{"formula": "TaMoFe4", "sg": "P63mc", "xc": "r2SCAN meta-GGA", "density [g/cm³]": 10.38, "energy above competing phases [meV/atom]": 77, "cohesive energy [eV/atom]": 5.37, "states at Fermi level [per eV per atom]": 0.56}
{"formula": "monoclinic BaCoGaN2", "sg": "P2_1/c, No. 14", "xc": "r2SCAN meta-GGA", "density [g/cm³]": 6.25, "energy above competing phases [meV/atom]": 482, "cohesive energy [eV/atom]": 3.95}
{"formula": "orthorhombic NbO5Ti2", "sg": "Pca2_1, No. 29", "xc": "r2SCAN+U", "density [g/cm³]": 5.07}
{"formula": "monoclinic Ag2AlGaO4", "sg": "C2/c, No. 15", "xc": "r2SCAN meta-GGA", "density [g/cm³]": 6.80, "energy above competing phases [meV/atom]": 5, "cohesive energy [eV/atom]": 4.74}
{"formula": "MgCo2Be8Si", "sg": "P-4m2", "xc": "r2SCAN meta-GGA", "density [g/cm³]": 3.82, "energy above competing phases [meV/atom]": 40, "cohesive energy [eV/atom]": 4.03, "states at Fermi level [per eV per atom]": 0.03}
{"formula": "monoclinic CsGaPo2", "sg": "C2/c, No. 15", "xc": "r2SCAN+rVV10", "density [g/cm³]": 6.15, "cohesive energy [eV/atom]": 2.86}
{"formula": "Rh2PdPtIn2Sb2", "sg": "Pm", "xc": "r2SCAN+rVV10", "density [g/cm³]": 10.86, "energy above competing phases [meV/atom]": 65, "cohesive energy [eV/atom]": 4.64, "states at Fermi level [per eV per atom]": 0.36}
{"formula": "trigonal AgGaO2Sn", "sg": "P-3, No. 147", "xc": "r2SCAN+rVV10", "density [g/cm³]": 7.42, "energy above competing phases [meV/atom]": 90, "cohesive energy [eV/atom]": 4.35, "states at Fermi level [per eV per atom]": 0.11}
{"formula": "orthorhombic O5Sn2Sr", "sg": "Pbam, No. 55", "xc": "r2SCAN+rVV10", "density [g/cm³]": 6.09, "energy above competing phases [meV/atom]": 29, "cohesive energy [eV/atom]": 5.20}
{"formula": "KNiO2", "sg": "C2/m", "xc": "r2SCAN+U", "density [g/cm³]": 3.14}
{"formula": "tetragonal AlO2PS2", "sg": "P4_2/m, No. 84", "xc": "r2SCAN+rVV10", "density [g/cm³]": 2.21, "energy above competing phases [meV/atom]": 78, "cohesive energy [eV/atom]": 4.91}
{"formula": "tetragonal Mg7Mn5O16V4", "sg": "P-4m2, No. 115", "xc": "r2SCAN+U", "density [g/cm³]": 4.66, "energy above competing phases [meV/atom]": 52}
{"formula": "Ni2ZrO4", "sg": "P2/c", "xc": "r2SCAN+U", "density [g/cm³]": 6.05, "energy above competing phases [meV/atom]": 39}
{"formula": "orthorhombic Bi3Sc3Si4", "sg": "Pmm2, No. 25", "xc": "r2SCAN+rVV10", "density [g/cm³]": 6.58, "energy above competing phases [meV/atom]": 81, "cohesive energy [eV/atom]": 4.41, "states at Fermi level [per eV per atom]": 0.49}
{"formula": "monoclinic O5Sc2W", "sg": "C2/m, No. 12", "xc": "r2SCAN meta-GGA", "density [g/cm³]": 6.34, "energy above competing phases [meV/atom]": 63, "cohesive energy [eV/atom]": 6.93}
{"formula": "monoclinic Cu3O4Ru", "sg": "P2/m, No. 10", "xc": "r2SCAN meta-GGA", "density [g/cm³]": 6.43, "energy above competing phases [meV/atom]": 66, "cohesive energy [eV/atom]": 4.43, "states at Fermi level [per eV per atom]": 0.13}